Calculated properties

otherwise H-covered Si(001)-2×1, band of the Si-C stretch of CH3 bonded to Si (mixed with the wag of SiH2 bonded to C and Ge; one mode per cell) at the reacting site after the step SiH3CH3(g) → SiH2CH3* + H* (at the two atoms of one dimer (bare Ge and bare Ge)), 2.4 nm² cell by r2SCAN+rVV10 (remark: not checked against measurements; this method's intensities are noisy on Si and Ge, and weak ones by twofold or more; the product may have lower forms) -> integrated IR absorption intensity per cell, polarised along the surface normal 13 km/mol
SiO<sub>2</sub>(101) (α-cristobalite, 4.9 OCH<sub>3</sub>/nm²), band of the rock of CH3 bonded to O (16 modes per cell), 1.6 nm² cell by PBEsol (remark: not checked against measurements) -> integrated IR absorption intensity per cell, polarised along the surface normal 580 km/mol